HSE06 predicts that Ni2Co3Ru2(010) in Cm (5.3 Å film) has a total magnetic moment per atom of 1.65 Bohr magnetons per atom.